Simulation summary

crystal & symmetry & functional & remark & enthalpy of formation [eV/atom] \\
\hline
ordered HgS0.25Te0.75 & No. 156 & PET-MAD-S 1.6 (machine-learned potential) & - & -0.2 \\
SrCoSi & No. 129 & BEEF-vdW & - & -0.4 \\
MoAl7 & No. 10 & PET-OMAD-S (machine-learned potential) & - & -0.1 \\
NaBaSb & No. 216 & GGA-PBEsol & - & -0.8 \\
NiAs-type ScTe & - & HSE & doubtful: it includes the strain energy of another functional's geometry & -1.3 \\
ZrMnPt & P4/nmm & MS1 & not the ground state & -0.5 \\
ordered Pt2Ge0.5Si0.5 & No. 123 & MS0 & - & -0.6 \\
AuAsTe4 & No. 12 & SCAN+rVV10 & - & -0.1 \\
Lu2InGe & No. 38 & GGA-PBEsol & - & -0.6 \\
Zr2Sn & No. 194 & PET-OMat-S (machine-learned potential) & - & -0.5 \\
ScInS2 & P63/mmc & HSE & - & -1.4 \\
AgIn2Ga & No. 8 & GGA-PBEsol & - & 0.0 \\
Ba2Mg2As2O & I4/mmm & vdW-DF-cx & doubtful: it includes the strain energy of another functional's geometry & -1.6 \\
AgCuIn2 & No. 139 & r2SCAN-L & - & 0.1 \\
CoNi2Cu3Zn3Al3 & Cmm2 & HSE & - & -0.3 \\
CaGaP & P4/nmm & MS-B86bl & - & -0.7 \\
CsK2TlCl4 & No. 10 & PET-OMat-S (machine-learned potential) & - & -1.9 \\
Al5PAsSb3 & No. 44 & PBEsol+D3(BJ) & doubtful: it includes the strain energy of another functional's geometry & -0.1 \\
TaW2Mo & Imm2 & LDA & - & -0.1 \\
Sn3S2I2 & No. 12 & SCAN+rVV10 & doubtful: it includes the strain energy of another functional's geometry & -0.5 \\
TiHf2B6 & No. 191 & GGA-PBEsol & - & -1.1 \\
MgRuCuSi & No. 216 & r²SCAN & - & -0.2 \\
Zr3PdPt2Zn3In3 & No. 44 & PET-OMAD-S (machine-learned potential) & - & -0.5 \\
ordered Cd0.75Hg0.25Pt & No. 139 & GGA-PBEsol & - & -0.3 \\
HfTi3Sn2C6 & No. 156 & LDA & doubtful: it includes the strain energy of another functional's geometry & 0.2 \\
Er2BiS2 & No. 139 & GGA-PBEsol & - & -1.2 \\
ordered Ge0.625Si0.375 & No. 8 & LDA & - & 0.0 \\
W3MoC4 & Cmm2 & revTPSS & - & -0.3 \\
Ti2InN & No. 166 & AM05 & - & -1.2 \\
Ca2NH & No. 164 & LDA & - & -1.0 \\
TaAu & No. 59 & optB88-vdW & doubtful: it includes the strain energy of another functional's geometry & -0.1 \\
Ge2P2Te5 & P-3m1 & LDA & - & 0.1 \\